Computed values

| Crystal | Space group | Case | Theory | Remark | Result |
|---|---|---|---|---|---|
| Ga2AsSb | P21 | (001) surface, 10.9 Å film | PET-OMAD-S (machine-learned potential) | doubtful | γ_surf 0.41 J/m² |
| La-Ir-Sn compound LaIrSn | P31m, trigonal | Zn_{Sn}, on 1 of 9 sublattice sites | hybrid DFT (HSE06) | - | DOS near EF (about ±0.4 eV) 0.481 states/eV per atom |
| Zr3Hf3CN3 | Cm, monoclinic | neutral V_{N} (site 1 of 3), 30-atom simulation cell, with respect to the elemental phases | r2SCAN+SOC | doubtful: it includes the strain energy of another functional's geometry | formation enthalpy 3.87 eV |
| FeCo4Sb4 | I4/m | - | DFT (PBEsol) | - | calculated band gap 0.00 eV |